r2SCAN-D4//ωB97X-D3(BJ) predicts that gaseous CoCl2(AsH3)⁺ (quintet, cation of: (arsine)dichlorocobalt) (remark: the triplet is spin-contaminated, so the true gap may differ much; a ground state's spin is unsure) has an electronic energy of the triplet relative to the quintet of 0.16 eV.

ωB97M-V//ωB97X-D3(BJ) predicts that gaseous CoCl2(NMe3)⁺ (quintet, in loosely held pieces, cation of: dichloro(trimethylamine)cobalt) (remark: the triplet is spin-contaminated, so the true gap may differ much; a ground state's spin is unsure) has an electronic energy of the triplet relative to the quintet of 0.46 eV.

ωB97M-V//ωB97X-D3(BJ) gives gaseous MoH(CO)⁻ (quintet, anion of: carbonylhydridomolybdenum) (remark: a ground state's spin is unsure) an electronic energy of the triplet relative to the quintet of 0.28 eV.

ωB97M-V//ωB97X-D3(BJ) predicts that gaseous VCp (name: (cyclopentadienyl)vanadium) (remark: the triplet is spin-contaminated, so the true gap may differ much) has an electronic energy of the triplet relative to the quintet of 0.19 eV.

PBE0-D3(BJ)//ωB97X-D3(BJ) predicts that gaseous RuHF (name: fluorohydridoruthenium) (remark: a ground state's spin is unsure) has an electronic energy of the triplet relative to the quintet of 0.26 eV.

B2GP-PLYP-D3(BJ)//ωB97X-D3(BJ) gives gaseous CoCl(NH2)⁺ (quintet, cation of: amidochlorocobalt) (remark: the triplet is spin-contaminated, so the true gap may differ much; a ground state's spin is unsure) an electronic energy of the triplet relative to the quintet of 0.02 eV.

r2SCAN-D4//ωB97X-D3(BJ) predicts that gaseous ReF2⁺ (quintet, cation of: rhenium difluoride) has an electronic energy of the triplet relative to the quintet of 0.65 eV.

PBE0-D3(BJ)//ωB97X-D3(BJ) predicts that gaseous MoF(OH) (name: fluoro(hydroxo)molybdenum) has an electronic energy of the triplet relative to the quintet of 0.75 eV.

ωB97M-V//ωB97X-D3(BJ) predicts that gaseous FeOCl⁺ (quintet, cation of: chlorooxoiron) (remark: the triplet is spin-contaminated, so the true gap may differ much) has an electronic energy of the triplet relative to the quintet of 0.40 eV.

PBE0-D3(BJ)//ωB97X-D3(BJ) gives gaseous MoF2Cl⁻ (quintet, anion of: chlorodifluoromolybdenum) an electronic energy of the triplet relative to the quintet of 0.49 eV.

r2SCAN-D4//ωB97X-D3(BJ) gives gaseous CoCl2(OMe2)⁺ (quintet, cation of: dichloro(dimethyl ether)cobalt) (remark: the triplet is spin-contaminated, so the true gap may differ much) an electronic energy of the triplet relative to the quintet of 1.09 eV.

B2GP-PLYP-D3(BJ)//ωB97X-D3(BJ) gives gaseous Ru(Me-amd)⁻ (quintet, anion of: (N,N'-dimethylacetamidinato)ruthenium) (remark: the triplet is spin-contaminated, so the true gap may differ much) an electronic energy of the triplet relative to the quintet of 0.37 eV.

PBE0-D3(BJ)//ωB97X-D3(BJ) gives gaseous CoCl2⁺ (quintet, cation of: cobalt dichloride) (remark: the triplet is spin-contaminated, so the true gap may differ much) an electronic energy of the triplet relative to the quintet of 0.76 eV.

r2SCAN-D4//ωB97X-D3(BJ) predicts that gaseous NbI2⁻ (quintet, anion of: niobium diiodide) has an electronic energy of the triplet relative to the quintet of 0.62 eV.

B2GP-PLYP-D3(BJ)//ωB97X-D3(BJ) gives gaseous RuF2Cl⁺ (quintet, cation of: chlorodifluororuthenium) (remark: a ground state's spin is unsure) an electronic energy of the triplet relative to the quintet of 0.12 eV.

r2SCAN-D4//ωB97X-D3(BJ) predicts that gaseous ReH3 (name: rhenium trihydride) (remark: a ground state's spin is unsure) has an electronic energy of the triplet relative to the quintet of 0.21 eV.

r2SCAN-D4//ωB97X-D3(BJ) predicts that gaseous V(NH2)2⁻ (quintet, anion of: diamidovanadium) (remark: the triplet is spin-contaminated, so the true gap may differ much; a ground state's spin is unsure; the ion may have a lower form) has an electronic energy of the triplet relative to the quintet of 0.14 eV.

r2SCAN-D4//ωB97X-D3(BJ) gives gaseous Re(OH)2⁻ (quintet, anion of: dihydroxorhenium) an electronic energy of the triplet relative to the quintet of 0.15 eV.

PBE0-D3(BJ)//ωB97X-D3(BJ) gives gaseous FeOBr⁺ (quintet, cation of: bromooxoiron) (remark: the triplet is spin-contaminated, so the true gap may differ much) an electronic energy of the triplet relative to the quintet of 0.55 eV.

PBE0-D3(BJ)//ωB97X-D3(BJ) gives gaseous RuCl(NH2) (name: amidochlororuthenium) an electronic energy of the triplet relative to the quintet of 0.42 eV.

r2SCAN-D4//ωB97X-D3(BJ) gives gaseous Mo(CO)(NH3) (name: ammine(carbonyl)molybdenum) an electronic energy of the triplet relative to the quintet of 0.37 eV.

r2SCAN-D4//ωB97X-D3(BJ) gives gaseous TaI (name: tantalum monoiodide) (remark: a ground state's spin is unsure) an electronic energy of the triplet relative to the quintet of 0.12 eV.

r2SCAN-D4//ωB97X-D3(BJ) predicts that gaseous FeOF2 (name: difluorooxoiron) (remark: the triplet is spin-contaminated, so the true gap may differ much) has an electronic energy of the triplet relative to the quintet of 0.19 eV.

PBE0-D3(BJ)//ωB97X-D3(BJ) predicts that gaseous RuCl2(OH)⁻ (quintet, anion of: dichloro(hydroxo)ruthenium) has an electronic energy of the triplet relative to the quintet of 0.28 eV.

ωB97M-V//ωB97X-D3(BJ) gives gaseous IrFCl⁺ (quintet, cation of: chlorofluoroiridium) (remark: the triplet is spin-contaminated, so the true gap may differ much) an electronic energy of the triplet relative to the quintet of 0.25 eV.

PBE0-D3(BJ)//ωB97X-D3(BJ) gives gaseous RhCl2⁺ (quintet, cation of: rhodium dichloride) (remark: a ground state's spin is unsure) an electronic energy of the triplet relative to the quintet of 0.15 eV.

ωB97M-V//ωB97X-D3(BJ) gives gaseous FeI2(CO)2 (name: dicarbonyldiiodoiron) (remark: a ground state's spin is unsure) an electronic energy of the triplet relative to the quintet of 0.30 eV.

B2GP-PLYP-D3(BJ)//ωB97X-D3(BJ) predicts that gaseous OsI3⁻ (quintet, anion of: osmium triiodide) has an electronic energy of the triplet relative to the quintet of 0.42 eV.

B2GP-PLYP-D3(BJ)//ωB97X-D3(BJ) predicts that gaseous IrS⁺ (quintet, cation of: iridium monosulfide) (remark: the triplet is spin-contaminated, so the true gap may differ much) has an electronic energy of the triplet relative to the quintet of 0.49 eV.

B2GP-PLYP-D3(BJ)//ωB97X-D3(BJ) gives gaseous Mo(OH)2 (name: dihydroxomolybdenum) an electronic energy of the triplet relative to the quintet of 0.37 eV.

ωB97M-V//ωB97X-D3(BJ) predicts that gaseous CoI2⁺ (quintet, cation of: cobalt diiodide) (remark: the triplet is spin-contaminated, so the true gap may differ much; a ground state's spin is unsure) has an electronic energy of the triplet relative to the quintet of -0.15 eV.